At the DFT-PBEsol level, BaSrMgB2O6 [Cm] shows a Debye temperature (elastic) of 444.7 K.